Computed values

Within r²SCAN+rVV10, Bi<sub>2</sub>In<sub>2</sub>Ca [Cmcm] is found to have an ε<sub>2</sub>^inter(0.5 eV) of 124, an ε<sub>2</sub>^inter(0.75 eV) of 73, an ε<sub>2</sub>^inter(1 eV) of 44, an ε<sub>2</sub>^inter(1.25 eV) of 28, an ε<sub>2</sub>^inter(1.5 eV) of 29 and an ε<sub>2</sub>^inter(2 eV) of 26.